Computed values

V2Fe2O7 [C2/m] by r2SCAN+U => ΔEf -2.08 eV per atom
HgPbAg2Cl6 [R3] by r2SCAN+rVV10 => ΔEf -0.92 eV per atom
NaLi2CoCO7P [P21] by r2SCAN+U => ΔEf -2.15 eV per atom
ZnLaSi [I-4m2] by r2SCAN => ΔEf -0.69 eV per atom
TaNbRhAu [P4mm] by r2SCAN => ΔEf -0.30 eV per atom
Al2ZnAu2CuSc2 [P-4m2] by r2SCAN => ΔEf -0.59 eV per atom
PbSi7P10 [P1] by r2SCAN => ΔEf -0.17 eV per atom
YMg6Zn6 [Immm] by r2SCAN => ΔEf -0.18 eV per atom
CuScGe2 [Cmcm] by r2SCAN => ΔEf -0.35 eV per atom
NiSr2Ge2 [C2/m] by r2SCAN => ΔEf -0.53 eV per atom
ScYLa2P4 [P2/m] by r2SCAN => ΔEf -1.75 eV per atom
Zn5Dy [P6/mmm] by r2SCAN => ΔEf -0.35 eV per atom
InAuZr6 [P4/mmm] by r2SCAN => ΔEf -0.28 eV per atom
Zn11Mg3 [Immm] by r2SCAN => ΔEf -0.05 eV per atom
Pb6SeS5 [C2/m] by r2SCAN+rVV10 => ΔEf -0.67 eV per atom
IrFeO4 [I41md] by r2SCAN+U => ΔEf -1.24 eV per atom
Rh5FeSc6 [Immm] by r2SCAN => ΔEf -0.87 eV per atom
Ni3MnCr2(PO4)6 [R3] by r2SCAN+U => ΔEf -2.06 eV per atom
IrV3Te8 [C2/m] by r2SCAN+rVV10 => ΔEf -0.41 eV per atom
La5Pt4AuAl15 [I4mm] by r2SCAN => ΔEf -0.88 eV per atom
NaCu3O2 [Ibam] by r2SCAN => ΔEf -0.77 eV per atom
Pt5Mg4Y [P4/mmm] by r2SCAN => ΔEf -0.94 eV per atom
C5H4CuN3O [Pnma] by r2SCAN+rVV10 => ΔEf -0.09 eV per atom
Sn2Ti [Fddd] by r2SCAN => ΔEf -0.21 eV per atom
Li2PHSe4 [Pmn21] by r2SCAN => ΔEf -0.58 eV per atom
Pt4PdFeP [P4/mmm] by r2SCAN => ΔEf -0.40 eV per atom
Cs3NpO2Cl4 [C2/c] by r2SCAN+rVV10 => ΔEf -2.60 eV per atom; vs measured: Cs3NpO2Cl4 (phase not stated): formation enthalpy = -2449.1 kJ/mol (298.15 K)
SrGaMoO5 [C2/c] by r2SCAN+U => ΔEf -2.44 eV per atom
GaY5S5 [C2/m] by r2SCAN => ΔEf -2.05 eV per atom
Ra2AcSbO6 [R-3] by r2SCAN => ΔEf -2.76 eV per atom
Fe2NiB2 [P4/mbm] by r2SCAN => ΔEf -0.23 eV per atom
Zr12Co6Sn [Im-3] by r2SCAN => ΔEf -0.18 eV per atom